Formula & Symmetry & Method & Result \\
\hline
AmIBr & Pnma & r2SCAN+rVV10 & net magnetization 2.33 Bohr magnetons per atom \\
Y$_{2}$Fe$_{5}$Co$_{12}$ & R-3m & r2SCAN + spin-orbit coupling & MAE density 2.73 MJ/m³; magneto-crystalline anisotropy energy E$_{MCA}$ 0.25 meV per magnetic atom; anisotropy field 4.4 T; dimensionless magnetic hardness (κ) 1.19; theoretical (BH)_max 485 kJ/m³; μ₀M_spin 1.56 T \\
ScHfP$_{2}$ & I4$_{1}$/amd & r2SCAN & ε$_{2}$^inter(3 eV) 11; ε$_{2}$^inter(5 eV) 9.9 \\
Ti$_{2}$PtGa & P4/mmm & r2SCAN & bulk modulus 161 GPa \\
manganic fluoride & C2/c & r2SCAN+U & bulk modulus 26 GPa \\
C$_{5}$H$_{7}$N$_{3}$OS$_{2}$ & P-1 & r2SCAN+rVV10 & single-crystal elastic constant C24 2.8 GPa; single-crystal elastic constant C25 3.7 GPa; single-crystal elastic constant C26 2.2 GPa; single-crystal elastic constant C34 11.0 GPa; single-crystal elastic constant C35 -4.6 GPa; single-crystal elastic constant C36 4.5 GPa \\
CuGaCr4S8 & F-43m & r2SCAN & mean local plus induced spin moment per Cr atom 3 Bohr magnetons \\
CsCO$_{3}$ & P2$_{1}$/c & r2SCAN & Bader partial charge averaged over Cs sites 0.92 e; Bader partial charge averaged over C sites 2.30 e; Bader partial charge averaged over O sites -1.07 e \\
Ba3AgAu3 & Imm2 & r2SCAN & width of the photon-energy range with hyperbolic dispersion 0.00 eV; average imaginary part of the interband relative permittivity (800–2500 nm) 21 \\
Sc2SiSe & Cmcm & r2SCAN & lightness (L*) 68; CIELAB red-green coordinate a* 4; b* 3; chroma in the CIE L*a*b* colour space 5 \\
SrPdTl$_{2}$ & Cmcm & r2SCAN & lightness (L*) 80; CIELAB red-green coordinate a* -1; b* 4; chroma in the CIE L*a*b* colour space 4 \\
Cs$_{2}$CrH$_{4}$F$_{10}$ & P2$_{1}$/c & r2SCAN+U & atomic volume 14.6 Å³ per atom \\